First-principles data

[r2SCAN] Mn6ZnSnN2 (space group P4/mmm, No. 123), [100] axis strained uniaxially by +1%: volume = 13.1 Å³/atom
[r2SCAN] CaCoS2O8 (space group C2/m, No. 12), [100] axis strained uniaxially by +1%: net moment = 0.25 μB/atom
[optB88-vdW] C12H20CoN2O12 (space group C2/m, No. 12), P = 1 GPa: computed band gap = 0.53 eV
[PBEsol] Ir4Rh4Zn4Al3Ga (space group P-42m, No. 111): energy of formation = -0.63 eV/atom
[r2SCAN+rVV10] Ca6W2N6O (space group R-3, No. 148): mean electron mass = 1.70 m_e
[HISS] PtCu3Al (space group Imm2, No. 44): density of states within about 0.2 eV of the Fermi level = 0.237 states/eV per atom
[r2SCAN+D3(BJ)] BaSbTe2F (space group C2/m): volume = 31.1 Å³/atom
[LDA] Ca3HgO (space group Pm-3m, No. 221): bulk modulus = 59 GPa